First-principles data

hybrid DFT (HSE06) gives the (10-11) facet of titanium ruthenium arsenide Ti₂Ru₃As₂ (R3m) (terminated by half a plane of As, with Ti beneath, from the bulk band edges) an electron affinity χ of 2.86 eV.
DFT (r2SCAN) predicts that the (001) facet of ordered Mg₀.₅Cd₀.₅SiAs₂ (I-4) (terminated by half a plane of CdSi, with 2 As beneath, from the bulk band edges) has an electron affinity χ of 3.37 eV.
hybrid DFT (HSE06) gives the (20-1) facet of rubidium antimonide RbSb₂ (C2/m) (Rb-terminated, with Sb beneath, from the bulk band edges) an electron affinity χ of 2.07 eV.
r2SCAN+U gives the (-111) facet of iron niobium fluoride FeNbF₆ (P-1) (F-terminated, with 2 F beneath, from the bulk band edges) an electron affinity χ of 4.51 eV.
hybrid DFT (HSE06) predicts that the (10-1) facet of cesium cerium fluoride CsCeF₅ (P2₁/c) (terminated by 3 F, with 2 F, F, CsCeF₃, Cs₂Ce₂F₂, CsCeF₃, F, 2 F and 2 F beneath, from the bulk band edges) has an electron affinity χ of 5.21 eV.
DFT (r2SCAN) gives the (10-12) facet of Ca₃SeS₂ (P-3m1) (Ca₃SeS₂-terminated, with Ca₃SeS₂ beneath, from the bulk band edges) an electron affinity χ of 2.33 eV.
hybrid DFT (HSE06) gives the (10-11) facet of lithium platinum oxide Li₈PtO₆ (R-3) (Li-terminated, with O beneath, from the bulk band edges) an electron affinity χ of 0.66 eV.
DFT (r2SCAN) predicts that the (010) facet of β-Ca₂SiO₄ (P2₁/c) (terminated by half a plane of Ca₂O₂, with CaO₂, Si, 2 O, Si, CaO₂ and Ca₂O₂ beneath, from the bulk band edges) has an electron affinity χ of -0.61 eV.
hybrid DFT (HSE06) predicts that the (010) surface of C4H14MnN8O6 (P-1) (ending in O (out of HO) over H (out of HO) and H, from the bulk band edges) has an electron affinity χ of 4.65 eV.
r2SCAN+U gives the (10-11) facet of strontium magnesium cobalt fluoride SrMgCoF₆ (P-31c) (F-terminated, with F and Mg beneath, from the bulk band edges) an electron affinity χ of 2.39 eV.
hybrid DFT (HSE06) predicts that the (01-12) facet of huntite CaMg₃(CO₃)₄ (terminated by half a plane of O, with MgC, half a plane of O and O beneath, from the bulk band edges) has an electron affinity χ of 0.57 eV.
DFT (r2SCAN) predicts that the (116) facet of CuGa₂AsSe₂ (I-4m2) (CuGa₂AsSe₂-terminated, with CuGa₂AsSe₂ beneath, from the bulk band edges) has an electron affinity χ of 4.64 eV.
r2SCAN+U gives the (10-11) facet of strontium nickel oxide Sr₆Ni₅O₁₅ (R32) (O-terminated, with SrO beneath, from the bulk band edges) an electron affinity χ of 3.60 eV.
hybrid DFT (HSE06) predicts that the (010) facet of lanthanum gadolinium oxide La₅Gd₃O₁₂ (P1) (Gd-terminated, with 2 O beneath, from the bulk band edges) has an electron affinity χ of 0.01 eV.
DFT (r2SCAN) predicts that the (110) facet of weberite-type Gd₃NbO₇ (C222₁) (O-terminated, with O, O and O beneath, from the bulk band edges) has an electron affinity χ of 3.50 eV.
hybrid DFT (HSE06) gives the (0001) facet of Ag₂MnTeO₆ (R3) (Ag-terminated, with 3 O and Te beneath, from the bulk band edges) an electron affinity χ of 3.45 eV.
r2SCAN+U predicts that the (010) facet of MnFeO(BO₃) (Pnma) (MnFeO(BO3)-terminated, with MnFeO(BO3) beneath, from the bulk band edges) has an electron affinity χ of 3.65 eV.
hybrid DFT (HSE06) gives the (001) surface of GdMoO4Cl (C2/m) (ending in Cl over Gd, 2 O, O and Mo, from the bulk band edges) an electron affinity χ of 5.42 eV.
hybrid DFT (HSE06) gives the (102) facet of Ag₂AlBSe₄ (I-4) (Se-terminated, with Ag₂AlBSe beneath, from the bulk band edges) an electron affinity χ of 3.80 eV.
hybrid DFT (HSE06) predicts that the (110) facet of cesium manganese fluoride Cs₃MnF₇ (P4/mbm) (terminated by half a plane of Cs₂F₂, with Cs beneath, from the bulk band edges) has an electron affinity χ of 2.92 eV.
DFT (r2SCAN) predicts that the (0001) surface of Ag6VF12 (R-3) (ending in 3 F over 3 F and 3 Ag, from the bulk band edges) has an electron affinity χ of 6.24 eV.
hybrid DFT (HSE06) gives the (01-1) facet of C₂H₁₆N₄O₁₈P₂U₂ (P-1) (O-terminated, with OHN beneath, from the bulk band edges) an electron affinity χ of 4.06 eV.
r2SCAN+rVV10 predicts that the (001) surface of CsAl(NH2)4 (P4/n) (ending in 4 H over Cs, from the bulk band edges) has an electron affinity χ of 0.33 eV.
hybrid DFT (HSE06) predicts that the (111) surface of thenardite (Na2SO4) (Fddd) (ending in Na over O, from the bulk band edges) has an electron affinity χ of -0.77 eV.